{"compound": "Si: the Si(001) surface with 2 Ge, 1 Sb and 1 Si added, structure 5fcd54", "method": "PBEsol", "E − E_start [eV]": -0.21}
{"compound": "HfO2: polar orthorhombic HfO2 with 1 La, 1 O and 1 Ta added, and 2 Hf removed, in charge state −2, structure 781b51", "method": "PBEsol", "E − E_start [eV]": -0.20}
{"compound": "SiC: 4H-SiC with 1 O added, and 2 C and 1 Si removed, in charge state +2, structure 9eb06c", "method": "r2SCAN meta-GGA", "E − E_start [eV]": -3.25}